Compound; Symmetry; System; Method; Remark; Result
amorphous ternary oxide containing gallium and zinc in a mole ratio of 2 to 1; -; Ga atom (bonded to 4 O at 1.83 to 1.89 Å) (the 3rd highest in coupling of 3 such), defect-free, quenched sample 7; r2SCAN meta-GGA; "such values missed their lab check; a learned potential made the glass"; "⁷¹Ga quadrupole coupling constant (C_Q) -9.9 MHz; quadrupolar asymmetry parameter η_Q 0.85"
gaseous SiCl2Br; -; name: bromodichlorosilyl radical; binary-encounter-Bethe (BEB) theory on G0W0 levels//ωB97X-D3(BJ); this method missed its lab check; peak electron-impact TICS 13.9 Å²
zinc-blende GaAs; F-43m; C on As's site next to a vacancy of Ga, net spin 1 μB at charge -1 and 2 μB at charge -2, in a metastable form at charge -1; DD-r²SCAN; "may be a broken-symmetry spin state; the pair isn't bound at some charges; such values missed their lab check"; "vertical transition energy for radiative electron capture, initial charge state -1 0.80 eV; vertical photoionization energy for hole emission from charge state -1 0.55 eV"
a shorted capacitor of polar (Pca21) Hf0.5Zr0.5O2 (001) between Ti-ended TiN(111) electrodes; -; 8 cation planes thick, ordered alloy, rock-salt TiN strained to fit the film, abrupt single-domain model, polarization counted from cubic fluorite, polarized from bottom to top, with one added O atom in the bottom electrode, one per 79 Å², neutral cell; r²SCAN+rVV10; "not checked against measurements; an electrode reconstructed; the defect may be spread over several sites; the film became distorted at an interface"; "added-O to nearest-Ti distance (relaxed) 2.12 Å; distance from the added O to the nearest O (after relaxation) 2.82 Å"
the aqueous cleavage of the B-O bond of B(OH)2-OSi(OH)3 (a cluster model of borosilicate glass) by HF; -; 1 further explicit water, etchant at 1 mol/L, associative path; ωB97M-V/C-PCM//B3LYP-D4; "this method missed its lab check; the change with temperature is unreliable"; decadic logarithm of the Eyring–Polanyi rate per bond in s⁻¹ at 80 °C with etchant at 1 mol dm⁻³ 0.1
gas-phase conversion of GeCl4 to GeBrCl3 via protonolysis by HBr with release of HCl; -; -; ωB97X-D3(BJ); -; "ΔS‡(298 K, 1 bar) relative to separated reactants on the singlet surface -131.5 J/(mol K); zero-point energy of the singlet transition state relative to the separated reactants -1.7 kJ mol⁻¹"
Fe on Ga's site with added H near the interface of SiO2 on the polar faces of GaN; -; 3.2 Å into the GaN from interface 1, the Ga face, (0001), of GaN against SiO2; r2SCAN meta-GGA; "one site in one model; its depth differs with its charge; not checked against measurements"; passivation energy referenced to molecular H2 (negative = exothermic, E_F at mid-gap of GaN) 0.01 eV
Co (cobalt); P63/mmc, no. 194; in uniaxial strain normal to (11-20), lateral lattice held; r2SCAN meta-GGA; -; "true stress in tension at 1.2% strain 3.80 GPa; true stress in tension at 2.1% strain 6.29 GPa; true stress in tension at 2.6% strain 7.34 GPa; true stress in tension at 3% strain 8.40 GPa; true stress in tension at 3.8% strain 9.82 GPa; true stress in tension at 4.5% strain 10.6 GPa"
the gas-phase dissociative electron attachment e⁻ + AsMe2(OtBu) → AsMe2 + OtBu⁻; -; -; ωB97M-V//ωB97X-D3(BJ); not checked against measurements; 0 K thermochemical threshold energy 1.33 eV
MgZn7Se8; F-43m, no. 216; Re_Mg defect, an ordered alloy; r²SCAN with HSE06 band edges; a further charge may be stable; lowest stable net charge 0.00 e
amorphous ternary oxide containing indium and gallium in a mole ratio of 1 to 1; -; "In atom (neighbours O at 2.07, 2.15, 2.18, 2.20, 2.27 and 2.28 Å; nearest metal Ga at 3.20 Å; 6.24 Å from the defect) at an O vacancy holding one H (charge 0; as H on metal; the missing O was bonded to 3 In and 1 Ga; nearest metals Ga at 2.1 Å, In at 2.5 Å, In at 2.7 Å, In at 3.2 Å and In at 3.2 Å)"; LAK on r²SCAN geometries; "a learned potential made the glass; this form is never the stable one in HSE06"; "s-channel spin population in the atom's projector augmented-wave sphere 0.003 electrons; p-projected spin density integrated over the atomic PAW sphere 0.000 electrons; spin-up minus spin-down d occupation in the atom's PAW sphere 0.000 electrons"
reaction 5 Ti(N(CH3)2)4(g) + 3 SiH3N(CH3)2(g) → Ti5Si3(s) + 23 CH3NCH2(g) + 16 H2(g); -; -; optB88-vdW//rev-vdW-DF2; this method missed its lab check, putting depositions too far uphill; "electronic energy of reaction 31.81 eV; Gibbs reaction energy at 200 °C, all gases at 1 bar each 7.43 eV; Gibbs reaction energy at 300 °C, all gases at 1 bar each 3.20 eV; Gibbs reaction energy at 400 °C, all gases at 1 bar each -1.07 eV"
amorphous Ga-Zn oxide (Ga:Zn = 1:2); -; O atom (bonded to 3 Ga at 1.83 to 1.88 Å), defect-free, quenched sample 3; r2SCAN meta-GGA; "such values missed their lab check; a learned potential made the glass"; "C_Q(¹⁷O) 5.23 MHz; quadrupolar asymmetry parameter η_Q 0.34"
h-boron nitride; P63/mmc, no. 194; Si_B–v_B center, at the measured lattice, charge 0; r2SCAN meta-GGA; such values missed their lab check; N 1s E_B(defective) − E_B(pristine) in the initial-state picture for an atom 3.9 Å from the defect centre 0.01 eV
CH3CH2OH* → CH3CH2O* + H* on Cp-precovered Rh(111) (1.9 Cp/nm²); -; 1.57 nm² cell; harmonic transition-state theory on RPBE//rev-vdW-DF2; -; base-10 logarithm of the per-site reverse rate constant in s⁻¹ at 300 °C and unit coverages 6.8
reaction RuCp2* → Ru(Cp)* + (Cp)* on Ru(0001) precovered with 7.5 CO per nm²; -; 1.59 nm² cell; optB88-vdW//rev-vdW-DF2; "the same calculation in rev-vdW-DF2 missed its lab check on clean surfaces' barriers; DFT didn't follow the whole path; the clean surface's value is doubtful"; ΔE_TS relative to the clean surface (gas-phase reference for both) -0.40 eV